Computed values

1. barium tungstate (101) [I4₁/a] on a zirconia(100) [Pca2₁] substrate: r2SCAN+rVV10 with HSE06 band edges valence band step from the substrate to the film -0.222 eV, conduction band step from the substrate to the film 0.493 eV
2. platinum(II) sulfide (112) [P4₂/mmc] on an indium fluoride (101̄4) [R3̄c] substrate: r2SCAN+rVV10 with HSE06 band edges valence band step from the substrate to the film 4.50 eV, conduction band step from the substrate to the film -0.371 eV
3. lead telluride (100) [Fm3̄m] on a tin telluride (100) [Fm3̄m] substrate: r2SCAN+rVV10 with HSE06 band edges valence band step from the substrate to the film -0.735 eV, conduction band step from the substrate to the film -0.604 eV
4. P-3m1 Cs2PtC2(11-20) on P63mc BeO(0001)A: r2SCAN+rVV10 with HSE06 band edges valence band step from the substrate to the film 3.99 eV, conduction band step from the substrate to the film -4.09 eV
5. I41/amd HfSiO4(101) on P21/m ZrSe3(001): r2SCAN+rVV10 with HSE06 band edges valence band step from the substrate to the film -1.17 eV, conduction band step from the substrate to the film 5.18 eV
6. barium stannate (100) [Pm3̄m] on a sodium yttrium sulfide (0001) [R3̄m] substrate, lattice match 3: r2SCAN+rVV10 with HSE06 band edges valence band step from the substrate to the film -1.29 eV, conduction band step from the substrate to the film -1.89 eV
7. Fm-3m Cs2PbCl6(111) on P63mc InN(0001)A: r2SCAN+rVV10 with HSE06 band edges valence band step from the substrate to the film -1.52 eV, conduction band step from the substrate to the film 0.215 eV
8. Pm-3m RbAu(110) on Pm-3m CsCl(110): r2SCAN+rVV10 with HSE06 band edges valence band step from the substrate to the film 4.20 eV, conduction band step from the substrate to the film -2.21 eV
9. bismuth germanate (100) [I4̄3d] on a K₂HgO₂(001) [I4/mmm] substrate: r2SCAN+rVV10 with HSE06 band edges valence band step from the substrate to the film -1.71 eV, conduction band step from the substrate to the film -0.419 eV
10. P4/nmm LaOCl(001) on I-42d CuInSe2(101): r2SCAN+rVV10 with HSE06 band edges valence band step from the substrate to the film -2.52 eV, conduction band step from the substrate to the film 2.34 eV
11. barium ditelluride (101) [I4/mcm] on an indium phosphide (110) [F4̄3m] substrate: r2SCAN+rVV10 with HSE06 band edges valence band step from the substrate to the film 0.433 eV, conduction band step from the substrate to the film 0.131 eV
12. Ca₂Pt₃O₈(0001) [R3̄m] on a molybdenum disulfide (0001) [R3m] substrate: r2SCAN+rVV10 with HSE06 band edges valence band step from the substrate to the film -0.129 eV, conduction band step from the substrate to the film 1.42 eV